Simulation summary

Ga vacancy near the interface of Si3N4 on the polar faces of Al0.25Ga0.75N, 5.8 Å into the Al0.25Ga0.75N from interface 1, the metal face, (0001), of Al0.25Ga0.75N against Si3N4, at a site bonded to 4 N; DFT-HSE06 (remark: one site in one model; the defect moves or rebonds away from this site; this method missed its lab check); ε_vert(+4→+3) − E_VBM(Al0.25Ga0.75N) 0.94 eV; lattice relaxation energy following the vertical +4 → +3 transition 0.72 eV; ΔQ = (Σ mi ΔR_i²)^½ between charge states +4 and +3 1.9 amu^½ Å